compound; case; method; remark; binding energy Eb of the nitrogen 1s level with respect to the vacuum level of the surface without adsorbates (calibrated to one measured line) [eV]; XPS chemical shift of N 1s from the substrate component [eV]
bare GaN(10-10); "surface N atom (bonded to 3 Ga, and to C of the adsorbate; 0.1 Å below the adsorbate-free surface's top heavy atom) beside intact adsorbed CoCp(CO)2, coverage 1.01 per nm²"; PBEsol ΔSCF on r²SCAN+rVV10 geometries; its lab check passed, but had no case like this; 402.91; 0.83